Simulation summary

[r2SCAN+rVV10] AgPbSeF [P4/nmm, no. 129]: cell volume per atom = 19.9 Å3/atom
[PBE] HfSeS [Pnma, no. 62]: cell volume per atom = 24.5 Å3/atom